[LAK on r2SCAN geometries] a-In-Zn-O (cation ratio In:Zn = 1:3), O atom (bonded to 4 Zn; 3.58 Å from the defect) at interstitial H (charge +1; as a hydroxyl; nearest metals Zn at 2.5 Å, Zn at 2.5 Å, Zn at 2.5 Å, Zn at 2.6 Å and Zn at 2.7 Å) (remark: such values missed their lab check; a learned potential made the glass): ¹⁷O quadrupolar coupling constant C_Q = 2.49 MHz
[r²SCAN] am-InGaZnO4, O atom (bonded to 1 In, 1 Ga and 1 Zn at 1.82 to 2.17 Å), quenched sample no. 3, free of defects (remark: such values missed their lab check; a learned potential made the glass): ¹⁷O quadrupolar coupling constant C_Q = 4.54 MHz, EFG asymmetry parameter η = 0.68
[r²SCAN] a-InGaZnO (In:Ga:Zn = 1:3:2), O atom (bonded to 1 In, 1 Ga and 1 Zn at 1.84 to 2.07 Å), quenched sample no. 4, free of defects (remark: such values missed their lab check; a learned potential made the glass): ¹⁷O quadrupolar coupling constant C_Q = 5.00 MHz, EFG asymmetry parameter η = 0.34
[HSE06 on r2SCAN geometries] a-InGaZnO (In:Ga:Zn = 2:1:2), O atom (bonded to 1 In, 1 Ga and 1 Zn; 2.72 Å from the defect) at an O vacancy holding two H (charge +2; as one H on metal and a hydroxyl; the missing O was bonded to 2 In, 1 Ga and 1 Zn; nearest metals Zn at 1.9 Å, In at 2.2 Å, Ga at 2.4 Å, In at 2.6 Å and Zn at 3.2 Å) (remark: such values missed their lab check; a learned potential made the glass): ¹⁷O quadrupolar coupling constant C_Q = 4.60 MHz
[HSE06 on r2SCAN geometries] a-InGaZnO (In:Ga:Zn = 4:2:3), O atom (bonded to 1 In and 2 Zn at 1.86 to 2.06 Å), quenched sample no. 3, free of defects (remark: such values missed their lab check; a learned potential made the glass; the sign means little, as η is near 1): ¹⁷O quadrupolar coupling constant C_Q = -3.72 MHz
[r²SCAN] amorphous In-Ga oxide (In:Ga = 1:5), O atom (bonded to 1 In and 2 Ga; 3.22 Å from the defect) at an O vacancy (charge 0; the missing O was bonded to 1 In and 2 Ga; nearest metals In at 1.5 Å, Ga at 1.8 Å, Ga at 2.5 Å, Ga at 3.4 Å and Ga at 3.7 Å) (remark: such values missed their lab check; a learned potential made the glass): ¹⁷O quadrupolar coupling constant C_Q = 4.70 MHz, EFG asymmetry parameter η = 0.79
[r²SCAN] amorphous In-Ga-Zn oxide (In:Ga:Zn = 3:1:2), O atom (bonded to 3 In; 3.08 Å from the defect) at an O vacancy holding two H (charge +2; as one H on metal and a hydroxyl; the missing O was bonded to 2 In and 1 Ga; nearest metals In at 2.1 Å, In at 2.4 Å, Ga at 2.4 Å, Ga at 3.2 Å and Zn at 3.5 Å) (remark: such values missed their lab check; a learned potential made the glass): ¹⁷O quadrupolar coupling constant C_Q = 6.03 MHz, EFG asymmetry parameter η = 0.48
[HSE06 on r2SCAN geometries] a-In-Ga-O (cation ratio In:Ga = 1:1), O atom (bonded to 2 In and 1 Ga; 3.51 Å from the defect) at an O vacancy (charge +2; the missing O was bonded to 2 In and 1 Ga; nearest metals In at 2.2 Å, In at 2.4 Å, Ga at 2.8 Å, Ga at 3.1 Å and Ga at 3.4 Å) (remark: such values missed their lab check; a learned potential made the glass; includes a lasting rearrangement of the glass): ¹⁷O quadrupolar coupling constant C_Q = 5.98 MHz
[r²SCAN] a-In-Ga-O (cation ratio In:Ga = 3:1), O atom (bonded to 3 In and 1 Ga; 2.70 Å from the defect) at interstitial H (charge -1; as H on metal; nearest metals In at 1.9 Å, In at 2.0 Å, Ga at 3.0 Å, In at 3.1 Å and In at 3.4 Å) (remark: such values missed their lab check; a learned potential made the glass; usually not the lowest form at this charge; includes a lasting rearrangement of the glass): ¹⁷O quadrupolar coupling constant C_Q = -2.41 MHz, EFG asymmetry parameter η = 0.56
[LAK on r2SCAN geometries] a-InGaZnO (In:Ga:Zn = 1:1:4), O atom (bonded to 1 Ga and 3 Zn; 2.95 Å from the defect) at an O vacancy (charge 0; the missing O was bonded to 1 In and 3 Zn; nearest metals Zn at 1.5 Å, Zn at 1.7 Å, In at 1.9 Å, Zn at 2.5 Å and Zn at 3.6 Å) (remark: such values missed their lab check; a learned potential made the glass): ¹⁷O quadrupolar coupling constant C_Q = -2.91 MHz
[r²SCAN] a-InGaZnO (In:Ga:Zn = 1:4:1), O atom (bonded to 2 Ga and 1 Zn; 3.28 Å from the defect) (the lower in coupling of 2 such) at interstitial H (charge -1; as a hydroxyl; nearest metals Ga at 2.4 Å, Zn at 2.5 Å, Zn at 2.5 Å, Ga at 2.8 Å and In at 3.0 Å) (remark: such values missed their lab check; a learned potential made the glass; it may ionize in a larger cell; metals trap two of the electrons, and in HSE06 such forms are almost never as stable as charge +1; the sign means little, as η is near 1): ¹⁷O quadrupolar coupling constant C_Q = -4.45 MHz, EFG asymmetry parameter η = 0.96
[r²SCAN] amorphous In-Ga-Zn oxide (In:Ga:Zn = 2:1:1), O atom (bonded to 4 In; 2.96 Å from the defect) at interstitial H (charge +1; as a hydroxyl; nearest metals Zn at 2.3 Å, In at 2.6 Å, In at 2.7 Å, In at 2.9 Å and In at 2.9 Å) (remark: such values missed their lab check; a learned potential made the glass): ¹⁷O quadrupolar coupling constant C_Q = -2.67 MHz, EFG asymmetry parameter η = 0.32